With HSE12s, we obtain for ZnHgSSe [Cc] a theoretical Eg of 1.38 eV.
Calculations on the (110) face of Co3Ni2Si5 [No. 123] (7.9 Å film) with LDA yield a workfunction of 4.97 eV.
With r²SCAN+D3(BJ), we obtain for Cd5S8Te2Zn5 [No. 1] a theoretical maximum bandgap in the neighbourhood of the Fermi energy of 1.065 eV and a theoretical E_gap (HOMO-LUMO) of 1.065 eV.
With r²SCAN, we obtain for a Mg_{Cu} center in Cu2Se3SiTeZn [No. 8] (1 in 8) (remark: doubtful) a ΔE_sub of -0.74 eV.
With HSE12s, we obtain for a film, in (101) orientation, of FePdPt4 (about 11 Å thick, with Au for the outermost Pt) a net spin moment of 0.82 μ_B/atom.
Calculations on a sheet of Ta2WMoO11 [R3m] (1 layer) with HSE (remark: doubtful) yield an electron affinity of 5.73 eV.
Calculations on NiPd2Sn4 [No. 166] with LDA yield a D(E) averaged from about 0.2 eV below to about 0.2 eV above EF of 0.396 states/eV per atom.
Calculations on AsSc5Te5 [No. 12] with WC yield a D(E) averaged from about 0.4 eV below to about 0.4 eV above EF of 0.400 states/eV per atom.
Calculations on the (110) face of Cu4GaY5 [No. 123] (7.3 Å film) with HSE (remark: doubtful: it includes the strain energy of another functional's geometry) yield a surface energy σ of 1.16 J/m2.
With r²SCAN, we obtain for a film, in (110) orientation, of ErZn (about 7 Å thick) a workfunction of 3.65 eV.
With optPBE-vdW, we obtain for a film, in (100) orientation, of CuMg4Zn (about 13 Å thick, with Cd for the outermost Mg) a D(E) averaged from about 0.2 eV below to about 0.2 eV above EF of 0.383 states/eV per atom.
Calculations on a Se_{i}× center in CrSe8Ta3 [No. 187] (36-atom cell) with GGA-PBEsol (remark: not the ground state) yield a D(E) averaged from about 0.4 eV below to about 0.4 eV above EF of 0.625 states/eV per atom, a degree of spin polarisation around EF of 13.28 %, a net spin magnetic moment per cell of 6.522 Bohr magnetons and a largest local magnetic moment (spin contribution) of 2.840 Bohr magnetons.